First-principles data

| compound | space group | functional | remark | electron complexity factor (HSE06) | m$_e$* (HSE06, lightest direction) [m_0] | HSE06 conduction-band effective mass in the heavy-mass direction [m_0] | HSE06 minimum direct CB1–CB2 splitting near the CBM [eV] | assured Fermi surface complexity factor for electrons from HSE06 | assured HSE06 electron DOS effective mass [m_0] |
|---|---|---|---|---|---|---|---|---|---|
| Ho3GaO6 | Cmc21 | HSE | without spin-orbit coupling | 1 | 0.42 | 0.45 | 1.1 | 1 | 0.43 |
| BaTaO$_2$N | P4/mmm, tetragonal | HSE | - | 1.1 | 0.38 | 0.41 | 0.03 | 1.1 | 0.41 |